Simulation summary

reaction Si2H6* → SiH3SiH2* + H* on Si-terminated IrSi(011) (axes b < a < c) precovered with 2.5 CH2CHCH2 per nm², 1.57 nm² of surface per periodic cell by harmonic transition-state theory on r²SCAN+rVV10//rev-vdW-DF2 (remark: the same calculation in rev-vdW-DF2 missed its lab check on clean surfaces' barriers; it may split as it lands; the saddle has no imaginary mode on a rigid slab; the saddle is mainly another motion than the bond's breaking) => log10 of the forward rate coefficient in s⁻¹ at 200 °C 9.4, log10 of the forward rate coefficient in s⁻¹ at 300 °C 9.7, log10 of the forward rate coefficient in s⁻¹ at 400 °C 10.0
the reaction CH3OH* → CH2OH* + H* on Ir(111) precovered with 3.9 CO per nm², 1.03 nm² cell by harmonic transition-state theory on optB88-vdW//rev-vdW-DF2 (remark: the same calculation in rev-vdW-DF2 missed its lab check on clean surfaces' barriers) => log10 of the forward rate coefficient in s⁻¹ at 200 °C 3.4, log10 of the forward rate coefficient in s⁻¹ at 300 °C 5.0, log10 of the forward rate coefficient in s⁻¹ at 400 °C 6.1, log10 of the reverse reaction rate per site in s⁻¹ at unit coverages and 300 °C 5.2